HSE06+D3(BJ) run on BiInSb2Te6 in Pm finished: calculated electronic band gap = 0.27 eV
PET-OMat-S (machine-learned potential) run on Ti2WCu4Al in P21/m finished: modulus of rigidity (Hill average) = 36.76 GPa, VRH-averaged elastic modulus E = 101.2 GPa, ν_H = 0.377, polycrystalline P-wave velocity = 4.748 km s⁻¹, aggregate shear-wave velocity V_S = 2.112 km s⁻¹, θ_D from elastic constants = 293.5 K
PET-OMat-S (machine-learned potential) run on Ag5Cu4 in Fmm2, (010) slab, thickness t = 17.6 Å finished: surface energy γ = 0.91 J/m^2
DFT (r2SCAN) run on Ba2YAg3Bi4 in P-4m2, neutral point defect v_Ag (5-fold site), 30 atoms per supercell finished: average outward displacement of the defect's nearest neighbors = -0.120 Å, maximum atomic displacement in the host lattice = 0.158 Å
r2SCAN+rVV10 run on BiCrF6 in R-3, neutral point defect Bi_Cr, 32-atom supercell, elemental reference states finished: E_form = 2.42 eV
SevenNet-l3i5 (machine-learned potential) run on Sc4Nb4BiAs3 in Amm2 finished: mean atomic volume = 20.0 A^3/atom
rev-vdW-DF2 run on ThSi2-type YSi2 in I41/amd, (110) surface, 8.3 Å film (remark: doubtful: it includes the strain energy of another functional's geometry) finished: surface energy γ = 0.92 J/m^2
EAM (force field) run on Ta3W2Mo in Cmmm finished: mean atomic volume = 16.8 A^3/atom
MACE-MPA-0+D3(BJ) (machine-learned potential) run on Ge3SiC4 in P-6m2, neutral point defect v_Si, 32-atom supercell, elemental reference states finished: E_form = 6.15 eV
hybrid DFT (HSE06) run on Ta3NbO6 in P-1 finished: mass per unit volume = 8.960 g/cm^3, nearest-neighbor distance averaged over all atoms = 2.016 Å, cell parameter a = 6.695 Å, lattice parameter b = 6.707 Å, c = 6.716 Å, mean interatomic distance between niobium and its 5 nearest neighbouring atoms = 2.181 Å
DFT (r2SCAN) run on IrAl2 in Cmcm, (001) surface, 12.4 Å film finished: surface energy γ = 1.84 J/m^2
DFT (r2SCAN) run on RhPt2B in Pmmn, (100) surface, 5.6 Å film (remark: doubtful: the cells may differ in a second way, such as a distortion that only some of them made, so their differences needn't come from the stated change) finished: density of states N(E) averaged over approximately E_F ± 0.2 eV = 0.758 states/eV per atom